Calculated properties

r2SCAN+SOC run on (110) IrVNbTi surface (space group F-43m, No. 216), 13.1 Å thick layer finished: density of electronic states g(E) within roughly 0.2 eV on either side of the Fermi level = 0.797 states/eV per atom
DFT (PBEsol) run on AgPd14Hf (space group P4/mmm, No. 123) finished: density of electronic states g(E) within roughly 0.4 eV on either side of the Fermi level = 1.136 states/eV per atom
DFT (PBEsol) run on (10-10) CoNbP surface (space group P-62m, No. 189), 15.6 Å thick layer finished: density of electronic states g(E) within roughly 0.2 eV on either side of the Fermi level = 1.058 states/eV per atom
SCAN run on SnGePb3Si3 (space group Cm, No. 8) (remark: doubtful: the cell and its end members may not have kept one structure) finished: alloy formation enthalpy from the P-42m parent compounds SnGeSi6 and SnGePb6 = 204.9 meV per atom
HISS run on Fe3Al2B2 (space group Cmmm), (110) surface, 5.7 Å film finished: calculated energy gap = 0.00 eV
DFT (PBEsol) run on Co3C2Se2O10 (space group C2/m, No. 12), Co_Se×, 34 atoms per supercell (remark: doubtful: the moment doesn't fit the electron count, so bands are partly filled on this k-mesh) finished: net spin magnetization integrated over the cell = 17.12 Bohr magnetons, highest spin magnetic moment among all atomic sites = 2.504 Bohr magnetons
WC run on rhombohedral KNbO3 (space group R3m), Sc substituting for Nb, 1 in 7 (remark: doubtful) finished: net spin magnetization integrated over the cell = 1.912 Bohr magnetons
optPBE-vdW run on (001) Sn7Au2Ni4 surface (space group C2/m, No. 12), 8.2 Å thick layer finished: density of electronic states g(E) within roughly 0.2 eV on either side of the Fermi level = 0.628 states/eV per atom
HSE06 hybrid DFT run on (10-10) Al3PAs2 surface (space group P6_3mc, No. 186), 3.4 Å thick layer finished: average nearest-neighbor distance ⟨dNN⟩ = 2.343 Å, extent of the slab's atomic coordinates along the surface normal = 2.050 Å, shortest interatomic distance = 2.289 Å
TASK run on MnRuSr4O8 (space group Cmmm, No. 65) (remark: not the ground state) finished: density of electronic states g(E) within roughly 0.4 eV on either side of the Fermi level = 0.135 states/eV per atom, near-EF spin polarization = -34.19 %, highest spin magnetic moment among all atomic sites = 3.500 Bohr magnetons
DFT-LDA run on HfMgAs2, (11-20)-oriented film, about 8 Å thick, orientation given in the ordered crystal's axes, with antimony in place of the outermost arsenic finished: density of electronic states g(E) within roughly 0.2 eV on either side of the Fermi level = 0.340 states/eV per atom
DFT (PBEsol) run on Hf4ZnInC2 (space group P-6m2), neutral Zn-on-Hf antisite (site 1 of 2), 32-atom cell, from the pure elements finished: defect formation energy = 3.34 eV
MS0 run on IrCaP, (100)-oriented film, about 8 Å thick, orientation given in the ordered crystal's axes, with lanthanum in place of the outermost calcium finished: E_vac − EF = 2.84 eV
DFT-LDA run on Nb4AsP3 (space group Pmm2, No. 25), Mo_Nb (site 1 of 6), site fraction 1/16 (remark: doubtful: it includes the strain energy of another functional's geometry) finished: substitutional energy = 0.66 eV
DFT-LDA run on Nb2HfSi2C5 (space group Cm, No. 8), Ta_Nb (site 2 of 2), site fraction 1/6 finished: density of electronic states g(E) within roughly 0.4 eV on either side of the Fermi level = 0.341 states/eV per atom
HSE06 hybrid DFT run on HfNb2C2 (space group C2/m) finished: density of electronic states g(E) within roughly 0.4 eV on either side of the Fermi level = 0.247 states/eV per atom
HSE03 run on (11-20) NiSiP2 surface (space group P3m1, No. 156), 8.6 Å thick layer (remark: doubtful: it includes the strain energy of another functional's geometry) finished: surface formation energy = 0.89 J m⁻²
DFT (PBEsol) run on Cu2PtMn (space group I-4m2, No. 119), Pd_Cu (site 1 of 2), site fraction 1/16 finished: density of electronic states g(E) within roughly 0.4 eV on either side of the Fermi level = 0.283 states/eV per atom, net spin magnetization integrated over the cell = 0.045 Bohr magnetons, highest spin magnetic moment among all atomic sites = 3.618 Bohr magnetons
PET-MAD-S 1.6 (machine-learned potential) run on WHfSi2C4 (space group P3m1, No. 156) (remark: doubtful: the cell is unstable against strain in DFT) finished: shear modulus (VRH average) = 86.34 GPa, E_Hill = 226.2 GPa, elastic constant C11 = 349.9 GPa, elastic constant C12 = 105.6 GPa, elastic constant C13 = 119.4 GPa, elastic constant C33 = 403.8 GPa
DFT (PBEsol) run on La2Cu2GeSn (space group P-6m2, No. 187) finished: E_form = -0.62 eV/atom
HSE06 hybrid DFT run on MoBaF6 (space group R-3, No. 148), substitutional vanadium impurity at the Mo site, site fraction 1/4 finished: net spin magnetization integrated over the cell = 7 Bohr magnetons, highest spin magnetic moment among all atomic sites = 1.734 Bohr magnetons, density of electronic states g(E) within roughly 0.4 eV on either side of the Fermi level = 0.000 states/eV per atom
MACE-MPA-0 (machine-learned potential) run on Cd2MgTe3 (space group P2_1, No. 4), Va_Cd× (site 1 of 2), 24-atom host supercell, chemical potentials taken from the elemental phases finished: defect formation energy = 1.83 eV
DFT (PBEsol) run on Ru4W (space group I4/m, No. 87) finished: E_form = 0.06 eV/atom
r2SCAN meta-GGA run on YTa2N4 (space group Cmcm), O substituting for N (next to 3 Ta and 2 Y), 1 in 24 finished: density of electronic states g(E) within roughly 0.4 eV on either side of the Fermi level = 0.169 states/eV per atom